Simulation summary

crystal; space group; method; result
Ca2ZnRhO6; P21/c; r2SCAN meta-GGA; "mean field temperature 34 K; Curie Weiss temperature -83 K"
MnGeF6; #225; r2SCAN+U; "mean field temperature 11 K; Curie Weiss temperature -33 K; magnon bandwidth 2.2 meV; fastest magnon speed 1.3 km/s"
AgSO4·H2O; P-1; r2SCAN meta-GGA; "mean field temperature 27 K; Curie Weiss temperature -8.6 K; magnon bandwidth 20 meV; fastest magnon speed 7.5 km/s; slowest magnon speed 0.27 km/s"
K3Na2RhF9; #12; r2SCAN meta-GGA; "mean field temperature 2.1 K; Curie Weiss temperature -2.1 K; magnon bandwidth 1.1 meV; fastest magnon speed 0.98 km/s"